DFT results

[r2SCAN meta-GGA] C2NbZr (space group R-3m, no. 166): superconducting gap parameter Δ = 1.0 meV, relative variation of the superconducting energy gap Δ = 32 %, λL = 44 nm, coherence length ξ = 88 nm, renormalized Sommerfeld coefficient γ0(1 + λep) = 4.7 mJ/(K² mol of formula units), total DOS at the Fermi level (both spins) = 0.30 per eV per atom
[r2SCAN meta-GGA] La6Sn3O2 (space group I4/mmm): superconducting gap parameter Δ = 0.028 meV, λL = 110 nm, coherence length ξ = 1700 nm, renormalized Sommerfeld coefficient γ0(1 + λep) = 19 mJ/(K² mol of formula units), total DOS at the Fermi level (both spins) = 0.52 per eV per atom, Drude plasma energy = 2.2 eV